crystal; space group; system; method; remark; result
nickel silicide (NiSi); Pnma, No. 62; Si diffusion via vacancies, matrix self-diffusion, conventional cell b < a < c, Δμ_i ≤ 0 and vacancy E_f ≥ 0 as the only bounds on the rich limits, no limits from other compounds; optB86b-vdW on r²SCAN geometries; "the same calculation in r2SCAN missed its lab check; diffusion in real samples may be far faster"; "Q with thermal equilibrium vacancies (Ni-rich limit) 2.15 eV; Q with thermal equilibrium vacancies (Si-rich limit) 3.13 eV"
the aqueous oxidation of the Si-Si bond of SiH(SiH3)2-SiH3 (a cluster model of silicon) by H2O2; -; 3 further explicit waters, etchant at 1 mol/L, multistep oxidation; r²SCAN-D4/SMD//B3LYP-D4; "this method missed its lab check; the change with temperature is unreliable"; log10 of the pseudo-first-order Eyring rate constant per bond in s⁻¹ at 80 °C and 1 mol/L etchant -1.5